{"compound": "C13H14CuN4O2S", "space_group": "P-1", "method": "r²SCAN+rVV10 shifted to the HSE06 gap", "refractive index n at 45° from [010] (λ = 589 nm)": 1.68, "n (λ = 589 nm, E nearly ⊥ bc)": 2.13, "refractive index at 589 nm at 43° to the c axis": 2.61}
{"compound": "CsLiMnSe2", "space_group": "I-4m2", "method": "r²SCAN+rVV10 shifted to the HSE06 gap", "refractive index perpendicular to the c axis at 589 nm": 2.27, "refractive index along the c axis at 589 nm": 2.15}
{"compound": "AgP3S6", "space_group": "P2/c", "method": "r²SCAN+rVV10 shifted to the HSE06 gap", "n (λ = 589 nm, E nearly ⊥ bc)": 2.60, "index of refraction for b-polarized light (589 nm)": 2.91, "refractive index at 589 nm at 9° to the c axis": 3.37}
{"compound": "C8H16N6O6S2", "space_group": "P-1", "method": "r²SCAN+rVV10 shifted to the HSE06 gap", "refractive index n at 42° from [010] (λ = 589 nm)": 1.55, "refractive index at 589 nm in a direction 33° from the a axis": 1.77, "refractive index at 589 nm at 34° to the c axis": 1.81}
{"compound": "Y2MoO6", "space_group": "C2/c", "method": "r²SCAN shifted to the HSE06 gap", "index of refraction for b-polarized light (589 nm)": 2.13, "refractive index at 589 nm at 4° to the c axis": 2.19, "n (λ = 589 nm, E nearly ⊥ bc)": 2.24}
{"compound": "NaI·H2O", "space_group": "Pmma", "method": "r²SCAN+rVV10 shifted to the HSE06 gap", "index of refraction along a at a wavelength of 589 nm": 1.71, "index of refraction for b-polarized light (589 nm)": 1.77, "refractive index along the c axis at 589 nm": 1.77}
{"compound": "SrReF6", "space_group": "R-3", "method": "r²SCAN shifted to the HSE06 gap", "refractive index perpendicular to the c axis at 589 nm": 1.48, "refractive index along the c axis at 589 nm": 1.49}
{"compound": "CeOBr2", "space_group": "P21/m", "method": "r²SCAN+rVV10 shifted to the HSE06 gap", "refractive index at 589 nm at 5° to the c axis": 2.79, "n (λ = 589 nm, E nearly ⊥ bc)": 3.07, "index of refraction for b-polarized light (589 nm)": 3.14}